* BaNi2GeSi (I4mm): PET-OMat-S (machine-learned potential) C11 115.5 GPa, C12 16.58 GPa, C13 43.31 GPa, C33 56.78 GPa, C44 -98.70 GPa
* Ti4GeC3 (P-43m): r²SCAN+rVV10 C11 168.5 GPa, C12 125.5 GPa, C44 -0.76 GPa